When the band of the O-H stretch of hydrogen-bonded OH bonded to Si (the higher in wavenumber of 2 such; one mode per cell) at the reacting site before the step O-H* + SiMe3(OEt) → O-SiMe2(OEt)* + CH4 on amorphous SiO$_{2}$ surface with 4.1 OH groups per nm² (1.5 nm² surface cell) is calculated with r2SCAN+rVV10 (remark: such values missed their lab check in r2SCAN+rVV10; one small patch, and a learned potential made the glass; rough for a hydrogen-bonded group), the ν$_{anh}$ (Morse estimate) is 3388 1/cm.

When the band of the antisymmetric N-H stretch of weakly hydrogen-bonded NH2 bonded to Ga and Hf (one mode per cell) at the reacting site after the step N-H* + HfCl4 → N-HfCl3* + HCl on saturated GaN(10$\bar{1}$0) with one Ga–NH$_{2}$ bond per topmost Ga and one N–H bond per topmost N (1.0 nm² surface cell) is calculated with r2SCAN+rVV10 (remark: the product may have lower forms; rough for a hydrogen-bonded group), the ν$_{anh}$ (Morse estimate) is 3313 1/cm.

We ran r2SCAN+rVV10 on the band of the antisymmetric N-H stretch of hydrogen-bonded NH2 bonded to Al (one mode per cell) at the reacting site before the step N-H* + N-Hf(NH2)3* → (N)2Hf(NH2)2* + NH3 (earlier: HfCl4 binds at N-H and loses Cl as HCl, then NH3 replaces the grafted group's Cl with NH2, releasing HCl (three times)) on saturated AlN(10$\bar{1}$0) with one Al–NH$_{2}$ bond per topmost Al and one N–H bond per topmost N (0.9 nm² surface cell) (remark: rough for a hydrogen-bonded group) and found that its ν$_{anh}$ (Morse estimate) is 3365 1/cm.

When the band of the O-H stretch of hydrogen-bonded OH bonded to two Al and Ru (the lower in wavenumber of 2 such; one mode per cell) at the reacting site after the step O-H* + Ru(EtCp)2 → O-Ru(EtCp)* + EtCpH on hydroxylated α-Al$_{2}$O$_{3}$(0001) with a bridging OH density of 15.3 nm⁻² (1.4 nm² surface cell) is calculated with r2SCAN+rVV10 (remark: such values missed their lab check in r2SCAN+rVV10; the product may have lower forms; rough for a hydrogen-bonded group), the ν$_{anh}$ (Morse estimate) is 3292 1/cm.